Computed values

An O atom (of a hydroxyl; neighbours Ga at 1.89 Å (which has 4 O), Ga at 1.89 Å (4 O); H at 1.005 Å; 1.0 Å from the defect) at interstitial H (charge +1; as a hydroxyl; nearest metals Ga at 2.4 Å, Zn at 2.6 Å, Ga at 2.6 Å, Ga at 3.1 Å and Zn at 3.1 Å) in InGaZnO₄ in the amorphous phase (1 eV line broadening, absolute energy scale set by the measured peak of ZnO) was studied in r2SCAN with a full core hole (remark: not checked against measurements; a learned potential made the glass), where its O K-edge absorption cross section at the 1st of 2 peaks equals 1.24 Mb and its O K-edge XANES peak height (absolute cross section, 2nd of 2 peaks) equals 1.45 Mb.
Within HSE06, oxygen-vacancy–sulfur complex near the interface of an amorphous Al₂O₃ film on amorphous InGaZnO₄ (in the amorphous Al₂O₃, 1.2 Å away from interface 1) (remark: one site in one model; a metastable level; this method missed its lab check) is found to have a (+2/+1) charge transition level above the VBM of amorphous InGaZnO₄ of 1.55 eV.
The reaction Bi (adatom) + As (top layer) → Bi (top layer) + As (adatom) (an adatom's exchange into the top layer) on adsorbate-free As-terminated Si(001) surface with 2×1 periodicity (2.36 nm² simulation cell) was studied in transition-state theory on RPBE//r2SCAN+rVV10 (remark: not checked against measurements), where its log10(k/s⁻¹) at 400 °C equals 1.2, its log10(k/s⁻¹) at 600 °C equals 3.9, its log10(k/s⁻¹) at 800 °C equals 5.6 and its log10(k/s⁻¹) at 1000 °C equals 6.8.
Within HSE06, a regular Si-Si bond near the interface of SiO2 on Si(001) (0.2 Å into the amorphous SiO2 from interface 2, total charge 0, reaction: Si-Si + HF → Si-F + H-Si) (remark: one path at one site in one model; more than one step, with one saddle converged; not checked against measurements) is found to have an activation barrier in the forward direction of 1.01 eV and a reverse reaction barrier of 2.16 eV.
the CHCO* fragmentation step giving CH* + CO* on an W(110) slab was studied in optB88-vdW//rev-vdW-DF2 (remark: not checked against measurements), where its ΔEr (each adsorbed species calculated separately) equals -0.31 eV.
Within r2SCAN on r2SCAN+rVV10 geometries, an O atom (in ClMoO2; bonded to Mo) of the adsorbed product of the step O-H* + MoO2Cl2 → O-MoO2Cl* + HCl on hydroxylated hexagonal La₂O₃(0001) with a surface OH concentration of 10.0 × 10¹⁴ cm⁻² (θ = 0.83 nm⁻²) (remark: one of several forms of this termination; the surface is metastable, as it has a lower form; the product may have lower forms) is found to have a Bader atomic charge q(O) in the electronic ground state of -0.85 e.
Hf₀.₂₅Zr₀.₇₅O₂ (Pca2₁) doped with Ge at 6.25% of the cation sublattice (fully relaxed at zero stress, one Zr₂₃Hf₇Ge₂O₆₄ special quasirandom structure, uniform switching path that exchanges the polar and spacer layers) was studied in r2SCAN+rVV10 (remark: this method missed its lab check; another path to the same state is lower; real films switch at far lower fields), where its homogeneous-switching coercive field from the path's steepest slope, forward equals 10.8 MV/cm and its Ec (intrinsic, max. path slope, backward) equals 11.0 MV/cm.
Within a collision-limit estimate on CCSD(T)//PBE0-D3(BJ), the gas-phase reaction WF5Br → WF5 + Br (remark: not checked against measurements) is found to have a maximum possible log10 k∞ at 200 °C, k∞ in s⁻¹ of -9.4, a maximum possible log10 k∞ at 300 °C, k∞ in s⁻¹ of -4.7 and a maximum possible log10 k∞ at 400 °C, k∞ in s⁻¹ of -1.4.
Within optB88-vdW//rev-vdW-DF2, CH2OH adsorbed on Ru(0001) precovered with 1.3 PhEt per nm² (1.59 nm² cell, PhEt: ethylbenzene) (remark: the same calculation in rev-vdW-DF2 missed its lab check on clean surfaces; the clean surface's cell may differ in width) is found to have an adsorption energy penalty vs. the clean surface (positive = weaker binding) of 0.06 eV.
Interstitial C diffusion in aluminum nitride (path: the lowest for long-range travel within one plane, charge +2) was studied in HSE06 (remark: a rival form or path lies close; not checked against measurements), where its lowest eigenvalue of the saddle-point elastic dipole tensor relative to the orientation-averaged ground state (positive for lattice expansion) equals -14.2 eV, its second-largest eigenvalue of the migration dipole tensor P_sad − ⟨Pgs⟩, ground state averaged over its orientations, positive sign for dilation equals -2.4 eV and its largest principal value of the saddle-point elastic dipole tensor relative to the orientationally averaged ground-state dipole tensor (positive for lattice expansion) equals 0.4 eV.
Within r2SCAN+rVV10, the etch step (*NH)(*O)2SiF + HF(g) → (*NH)(*O)SiF2 + *OH (HF breaking the Si-O back bond; NH in place of one of the site's O neighbours) on single-silanol-terminated (101) surface of α-cristobalite SiO₂ with a hydroxyl density of 4.9 nm⁻² (lateral cell size: 1.63 nm²) (remark: charges from the smooth valence density) is found to have a total Bader charge Q of the gas-derived atoms in the adsorbed-product structure of -0.17 e.
The point defect Ruᵢ in rutile tin dioxide (at the chemical-potential limit giving the lowest formation energy, Δμ(Ru) = 0 eV (elemental reference)) was studied in r2SCAN with HSE06 band edges (remark: a lower state may be missing; the defect may not keep this charge in a larger cell; an unsure finite-size correction; not checked against measurements), where its formation energy at the VBM for charge state +5 equals -3.60 eV.
the reaction Ta(CH3NCH2)* → Ta* + CH3NCH2* on N-terminated ε-TaN(10-11) was studied in harmonic transition-state theory on RPBE//rev-vdW-DF2, where its log10 of the forward rate coefficient in s⁻¹ at 200 °C equals -4.2, its log10 of the forward rate coefficient in s⁻¹ at 300 °C equals -1.2, its log10 of the forward rate coefficient in s⁻¹ at 400 °C equals 0.9 and its log10 of the reverse reaction rate per site in s⁻¹ at unit coverages and 300 °C equals 5.6.
Cl loss from SiH₃Cl* to give SiH₃* and Cl* on the Si-terminated (112) facet of tetragonal-phase MoSi₂ already carrying 12.1 O adatoms per nm² (periodic surface cell of 1.24 square nanometres) was studied in optB88-vdW//rev-vdW-DF2 (remark: the same calculation in rev-vdW-DF2 missed its lab check on clean surfaces' barriers; the layer has a lower arrangement that the search missed; the surface itself rearranges; may include a further rebuilding of the surface), where its TS energy vs. gas-phase reactant equals 0.59 eV.
S on Se's site in zinc-blende ZnSe (space group F-43m) was studied in r2SCAN, where its Bader charge of the S atom in charge state 0 equals -0.96 e.
The reaction [C4H9S]* + Ru(tmm)(CO)3 → [C4H9S]Ru(tmm)(CO)2* + CO (Ru(tmm)(CO)3 = tricarbonyl(trimethylenemethane)ruthenium) at a full inhibitor layer of butanethiol (bound by BuSH → C4H9S* + ½ H2; 6.1 per nm²) on clean Co(0001) (10 Pa gas pressure, 1.47 nm² cell) was studied in transition-state theory on r2SCAN+rVV10 (remark: not checked against measurements; from a constrained structure, not a true saddle; the final products' energy is unknown; with estimated vibrations), where its log10 of the net rate per site in s⁻¹ at 150 °C, for this reaction in the absence of competing ones equals -84.0, its log10 of the net rate per site in s⁻¹ at 250 °C, for this reaction in the absence of competing ones equals -68.2 and its log10 of the net rate per site in s⁻¹ at 350 °C, for this reaction in the absence of competing ones equals -57.4.